Calculated properties

TaPd2 [I4/mmm], (001) surface, 4.2 Å film by HSEsol → calculated energy gap 0.00 eV